Crystal, Symmetry, Method, Remark, Result, experiment
La5TlSe2S2, Cm, r²SCAN, -, density 6.481 g/cm³; mean distance to the nearest neighbour 3.005 Å; lattice constant a 13.70 Å; lattice constant b 6.116 Å; lattice constant c 9.688 Å; β of the conventional cell 134.9 °, -
KLi2Au3P2, R-3m, GGA-PBEsol, -, density 7.132 g/cm³; mean distance to the nearest neighbour 2.576 Å; lattice constant a 5.669 Å; lattice constant c 17.72 Å; mean distance from Li to its 14 nearest neighbours 3.256 Å, -
Cs2RuF2I3Br, #42, HSE, -, density 4.027 g/cm³; mean distance to the nearest neighbour 2.679 Å; lattice constant a 10.75 Å; lattice constant b 11.28 Å; lattice constant c 11.77 Å; mean distance from Br to its nearest neighbour 2.529 Å, -
Ga3AlIn2Sb3As3, #1, GGA-PBEsol, -, density 5.314 g/cm³; mean distance to the nearest neighbour 2.556 Å; lattice constant a 6.016 Å; lattice constant b 7.399 Å; lattice constant c 8.559 Å; mean distance from In to its 4 nearest neighbours 2.707 Å, -
AsPSe3, #12, HSE06+D3, -, density 4.863 g/cm³; mean distance to the nearest neighbour 2.355 Å; lattice constant a 13.14 Å; lattice constant b 3.619 Å; lattice constant c 10.55 Å; β of the conventional cell 111.0 °, -
Pt5Pd, P2/m, GGA-PBEsol, -, density 19.83 g/cm³; mean distance to the nearest neighbour 2.709 Å; mean distance from Pd to its 12 nearest neighbours 2.819 Å, -
Zn6Se4TeS, #21, GGA-PBEsol, -, density 5.289 g/cm³; mean distance to the nearest neighbour 2.413 Å; lattice constant a 5.669 Å; lattice constant b 16.98 Å; lattice constant c 5.663 Å; mean distance from Te to its 4 nearest neighbours 2.583 Å, -
Pr2Ag2O5, #12, GGA-PBEsol, -, density 7.801 g/cm³; mean distance to the nearest neighbour 2.152 Å; lattice constant a 12.26 Å; lattice constant b 4.164 Å; lattice constant c 5.040 Å; β of the conventional cell 107.2 °, -
Zr3Ti3N, #1, r²SCAN, -, density 5.660 g/cm³; mean distance to the nearest neighbour 2.150 Å; lattice constant a 4.944 Å; lattice constant b 5.234 Å; lattice constant c 5.510 Å; mean distance from Zr to its nearest neighbour 2.236 Å, -
BaYbLuNiO5, #44, HSE, "doubtful: the pseudopotential, basis or grid may have caused an error", density 8.754 g/cm³; mean distance to the nearest neighbour 2.183 Å; lattice constant a 3.735 Å; lattice constant b 5.673 Å; lattice constant c 11.17 Å; mean distance from Yb to its 7 nearest neighbours 2.306 Å, -
Ta3Mo3CN5, #3, r²SCAN, -, density 12.04 g/cm³; mean distance to the nearest neighbour 2.192 Å; lattice constant a 4.082 Å; lattice constant b 5.037 Å; lattice constant c 6.405 Å; β of the conventional cell 107.1 °, -
ordered TiTa1.5Nb0.5Mo5, #47, r²SCAN, -, density 10.85 g/cm³; mean distance to the nearest neighbour 2.758 Å; lattice constant a 6.369 Å; lattice constant b 6.374 Å; lattice constant c 6.375 Å; mean distance from Ta to its 8 nearest neighbours 2.760 Å, -
Sn2SeSO10, #5, r²SCAN, -, density 4.377 g/cm³; mean distance to the nearest neighbour 1.667 Å; lattice constant a 6.982 Å; lattice constant b 8.546 Å; lattice constant c 7.138 Å; β of the conventional cell 115.1 °, -
PbCl3, #225, HSE, -, density 3.354 g/cm³; mean distance to the nearest neighbour 2.576 Å; lattice constant a 10.75 Å; mean distance from Cl to its nearest neighbour 2.539 Å, -
Pb2Ta2O7, #12, HSE, -, density 7.355 g/cm³; mean distance to the nearest neighbour 1.972 Å; lattice constant a 6.639 Å; lattice constant b 10.36 Å; lattice constant c 5.970 Å; β of the conventional cell 102.4 °, -
RuPb2, #136, r²SCAN, -, density 10.93 g/cm³; mean distance to the nearest neighbour 2.679 Å; mean distance from Pb to its 6 nearest neighbours 3.126 Å, -
CdHg4SeS3Te, C222, r²SCAN, -, density 7.130 g/cm³; mean distance to the nearest neighbour 2.604 Å; lattice constant a 6.123 Å; lattice constant b 30.25 Å; lattice constant c 6.124 Å; mean distance from Se to its 4 nearest neighbours 2.663 Å, -
Mg5ZnSc3As6, R3, r²SCAN, -, density 4.130 g/cm³; mean distance to the nearest neighbour 2.593 Å; lattice constant a 7.110 Å; lattice constant c 21.25 Å; mean distance from Mg to its 4 nearest neighbours 2.663 Å; mean distance from Zn to its 4 nearest neighbours 2.581 Å, -
Si5GeC4, Imm2, r²SCAN, -, density 3.637 g/cm³; mean distance to the nearest neighbour 1.943 Å; lattice constant a 3.159 Å; lattice constant b 16.44 Å; lattice constant c 4.592 Å; mean distance from Ge to its 2 nearest neighbours 2.271 Å, -
ordered SrCuSb0.5As0.5, #74, r²SCAN, -, density 5.775 g/cm³; mean distance to the nearest neighbour 2.807 Å; lattice constant a 6.343 Å; lattice constant b 6.363 Å; lattice constant c 14.22 Å; mean distance from As to its 4 nearest neighbours 2.576 Å, -
Zr3CuP, #63, r²SCAN, -, density 6.217 g/cm³; mean distance to the nearest neighbour 2.572 Å; lattice constant a 3.656 Å; lattice constant b 11.30 Å; lattice constant c 9.524 Å; mean distance from P to its 6 nearest neighbours 2.537 Å, -
LiAuC2, P-6m2, GGA-PBEsol, -, density 5.984 g/cm³; mean distance to the nearest neighbour 1.679 Å, -
Sr6NiPt, #149, r²SCAN, -, density 3.867 g/cm³; mean distance to the nearest neighbour 2.991 Å; lattice constant a 7.388 Å; lattice constant c 7.081 Å; mean distance from Pt to its 6 nearest neighbours 3.009 Å; mean distance from Ni to its 6 nearest neighbours 2.989 Å, -
La8N2P4BiSb, #38, GGA-PBEsol, -, density 5.960 g/cm³; mean distance to the nearest neighbour 2.682 Å; lattice constant a 14.59 Å; lattice constant b 4.200 Å; lattice constant c 14.50 Å; mean distance from Bi to its 6 nearest neighbours 3.432 Å, -
ordered Cs0.5K0.5NaTe0.25Se0.75, #6, HSE, -, density 3.316 g/cm³; mean distance to the nearest neighbour 3.162 Å; lattice constant a 9.549 Å; lattice constant b 4.947 Å; lattice constant c 9.561 Å; β of the conventional cell 117.4 °, -
LaYbSeS2, #36, r²SCAN, -, density 6.120 g/cm³; mean distance to the nearest neighbour 2.722 Å; lattice constant a 3.996 Å; lattice constant b 12.89 Å; lattice constant c 9.590 Å; mean distance from S to its 2 nearest neighbours 2.664 Å, -
SbNbO4, #15, HSE, -, density 5.893 g/cm³; mean distance to the nearest neighbour 1.977 Å; lattice constant a 6.982 Å; lattice constant b 11.21 Å; lattice constant c 4.953 Å; β of the conventional cell 125.9 °, "SbNbO4 (stibiocolumbite, Pna21): density = 5.68 g/cm³ (calculated from unit cell, X-ray)"
Ca2GdYLi4Pb4, #12, GGA-PBEsol, -, density 6.696 g/cm³; mean distance to the nearest neighbour 2.949 Å; lattice constant a 16.88 Å; lattice constant b 4.804 Å; lattice constant c 8.315 Å; β of the conventional cell 119.5 °, -
Co4As3PS4, #8, r²SCAN, -, density 5.972 g/cm³; mean distance to the nearest neighbour 2.251 Å; lattice constant a 9.092 Å; lattice constant b 6.884 Å; lattice constant c 7.122 Å; β of the conventional cell 129.4 °, -
Ag6Cd2HgSn3S6Se6, #1, HSE, -, density 5.457 g/cm³; mean distance to the nearest neighbour 2.491 Å; lattice constant a 7.459 Å; lattice constant b 8.292 Å; lattice constant c 11.11 Å; mean distance from Hg to its 4 nearest neighbours 2.656 Å, -
SrCa2Mg3O6, #12, HSE, -, density 3.800 g/cm³; mean distance to the nearest neighbour 2.136 Å; lattice constant a 5.629 Å; lattice constant b 9.907 Å; lattice constant c 5.522 Å; β of the conventional cell 107.2 °, -
CsKNa2Se2, P21/m, HSE, -, density 3.285 g/cm³; mean distance to the nearest neighbour 3.116 Å; lattice constant a 9.336 Å; lattice constant b 4.883 Å; lattice constant c 9.343 Å; β of the conventional cell 116.9 °, -